Calculated properties

Task: estimate the r²SCAN result for Ba2HfIrO6 [Fm-3m, #225].
Answer: incompressibility 183 GPa

Task: estimate the r²SCAN result for the (010) face of K$_2$ZnS$_2$ [No. 72].
Answer: surface energy 0.23 J m⁻²

Task: estimate the r²SCAN result for Sc$_5$HfN$_4$ [No. 12].
Answer: cell volume per atom 14.0 Å³/atom

Task: estimate the r²SCAN result for YZrSn [No. 129].
Answer: ΔH$_f$ -0.71 eV atom⁻¹

Task: estimate the r²SCAN result for GaSi2P [R3m].
Answer: D$_{calc}$ 3.23 g/cc and formation energy ΔE$_{cp}$ relative to the most competing phases 28 meV atom⁻¹

Q: What does r²SCAN give for the (110) face of MgNi$_4$Pt [No. 216]?
A: The surface energy is 1.85 J m⁻².

Q: What does r²SCAN, from the optical spectrum give for Pm$_2$Au$_5$ [No. 72]?
A: The Drude plasma frequency is 3.38 eV.

Task: estimate the r²SCAN+rVV10 result for ordered Mg$_{0.75}$Cd$_{0.25}$Se [No. 215].
Answer: lattice contribution to the thermal conductivity at 300 K, maximized over direction (Boltzmann equation, r2SCAN functional) 8.56 W/m-K

Q: What does perturbation theory (r²SCAN) give for Ag2CdGeS4 [Pmn21] (temperature: 600, bands: hse06, carriers: electrons, doping: 19)?
A: The ε$_{inf}$ specified in the AMSET settings is 6.3.

Task: estimate the HSE06 result for Ag2CdGeSe4 [I-4].
Answer: computed E$_g$^dir 1.13 eV

Task: estimate the r²SCAN result for KTbGeS$_4$ [No. 4] (remark: 4f moments left out).
Answer: net magnetization 0.00 μ_B/atom

Task: estimate the r²SCAN, for the best-conducting or the mean polarisation result for Mn5Al [Cmmm].
Answer: first plasmon energy E$_p$ (best-conducting or mean polarisation) 16.38 eV

Q: What does AMSET (on r²SCAN's bands) give for Ba$_2$Pd(AsO$_4$)$_2$ [No. 12] (wavelength: 193, thickness: 2000, diameter: 50, bias: 3, gap: HSE06, bands: semilocal)?
A: The electron mobility (μ$_e$) in the PD is 1.7 cm²/(V s) and the mobility μ$_p$ of holes in the photodiode material is 0.6 cm²/(V s).

Task: estimate the r²SCAN result for Mg$_2$Rh$_4$GaGe [No. 123].
Answer: G 93 GPa and elastic modulus (E) 238 GPa

Q: What does r²SCAN give for SmAu2Si2 [I4/mmm]?
A: The incompressibility is 125 GPa.

Task: estimate the r²SCAN result for ThCo$_2$Ni$_3$ [No. 65].
Answer: D$_{calc}$ 10.47 g/cc, formation energy ΔE$_{cp}$ relative to the most competing phases 18 meV atom⁻¹, cohesion energy 5.10 eV atom⁻¹ and total density of states (TDOS) at E$_F$ 0.80 per eV per atom